- amorphous InGaZnO4, O atom (bonded to 3 In and 1 Ga; 2.81 Å from the defect) at an O vacancy holding one H (charge +1; as H on metal; the missing O was bonded to 3 In and 1 Ga; nearest metals Ga at 1.9 Å, In at 2.2 Å, In at 2.4 Å, In at 2.6 Å and Ga at 3.6 Å): r2SCAN (remark: not checked against measurements; a learned potential made the glass; without the cell's charged background, about 0.2 eV higher per unit of positive charge; with the core hole its sign may differ) initial-state O 1s binding-energy shift (relative to its element's mean in the defect-free film) 0.09 eV, initial-state O 1s binding-energy shift (relative to the same atom without the defect) 0.27 eV